DFT results

[the RPA on a reaction (on r2SCAN's orbitals)] yttrium iridium germanide (Y2IrGe2) in C2/m: ΔE(RPA) for releasing Y(s) = 1.65 eV per Y atom